Computed values

| compound | system | theory | integrated p spin density inside the atomic PAW sphere [electrons] |
|---|---|---|---|
| α-quartz silicon(IV) oxide | defect pair of C replacing Si and Sn replacing Si, charge +1, spin 1/2, about C1 symmetry, nucleus: O with 2 Si at 1.60 to 1.62 Å, 2.56 Å from the atom with the most spin | HSE | 0.048 |